Simulation summary

compound, space group, case, method, result
NNaSn, P6_3mc, -, r2SCAN, formation energy -0.2 eV/atom
BiNa2Sb, Fm-3m, -, r2SCAN, formation energy -0.3 eV/atom
Lu2PdZn, Fm-3m, -, r2SCAN, share of sunlight that a flat surface absorbs 35 %; plasmonic quality −ε1/ε2 at 633 nm 0.82; reflectance at 633 nm 57 %; transmittance of daylight through a film 10 nm thick 52 %; contrast of the reflectance between polarisations at 633 nm 0 points; mean ε2 of the transitions between bands from 800 to 2500 nm 29.7
BH4K5Rb2, I-4m2, -, PBEsol, volume 44 Å³/atom
Br4Na2Pd, C2/m, -, DD-r2SCANH with spin-orbit coupling, calculated band gap 3.4 eV
BiBr3Li2Se, R3m, -, r2SCAN+D4, volume 28 Å³/atom
LaCuAsI, P-3m1, -, "r2SCAN, of the electrons alone, at long wavelengths", refractive index 2.923; birefringence 0.709
NaP2Rh2, I4/mmm, element: Rh, "r2SCAN, initial state alone", mean initial-state estimate of the Rh 3d5/2 binding energy 307.81 eV; range of the initial-state estimates of Rh 3d5/2 over the sites 0.00 eV